CrCuF8 (space group I4/m) by r2SCAN+D4 -> energy of formation -2.1 eV per atom
CoTi2Te5 (space group C2/m) by r2SCAN+rVV10 -> energy of formation -0.6 eV per atom
marcasite LiO2 (space group Pnnm) by r2SCAN+rVV10 -> energy of formation -1.0 eV per atom
InCuBi2O6 (space group Pbca) by r2SCAN+rVV10 -> energy of formation -1.3 eV per atom
AlCd4PTe4 (space group P3) by r2SCAN+rVV10 -> energy of formation -0.5 eV per atom
BiSc2O5 (space group P1) by r2SCAN+rVV10 -> energy of formation -2.8 eV per atom
NbPaRb2S6 (space group Fm-3m) by HSEsol -> energy of formation -1.4 eV per atom
orthorhombic germanium monosulfide (space group Pnma) by DFT-r2SCAN -> energy of formation -0.3 eV per atom [experiment: formation enthalpy = -69 kJ/mol (orthorhombic)]
Sb2Po2Se (space group Pnma) by r2SCAN+D4 -> energy of formation -0.1 eV per atom
OsCrCo2O6 (space group R-3) by r2SCAN+U -> energy of formation -1.5 eV per atom
Hg2GeBi4 (space group Pm) by r2SCAN+rVV10 -> energy of formation 0.0 eV per atom
CuAg2PS4 (space group I-4) by DFT-r2SCAN -> energy of formation -0.3 eV per atom